Calculations on adsorbed BH3 on Rh(111) with preadsorbed Cl at 6.0 atoms/nm² (periodic surface cell of 1.01 square nanometres) with rev-vdW-DF2 yield a net Bader charge on the adsorbate of 0.05 e, a work function change on adsorption of 0.21 eV and a highest harmonic wavenumber of the adsorbate of 2493 cm-1.
Calculations on an α-In2Se3-type monolayer of Ga2S3 (at -1% biaxial strain, relaxed from a polar start, fourfold metal below and sixfold above) with PBEsol (remark: not checked against measurements) yield a lattice constant of 3.551 Å, a thickness between its outer atomic planes of 5.95 Å, a height of the middle anion above the metals' mean of 0.331 Å, an out-of-plane 2D polarization (positive upward) of -13.30 pC/m, an electrostatic potential step (vacuum above minus below) of -1.502 V and a mean in-plane 2D stress (positive if tensile) of -1.54 N/m.